We ran SevenNet-l3i5 (machine-learned potential) on FeNi2ZnN (P4/mmm) and found that its K0 is 202 GPa.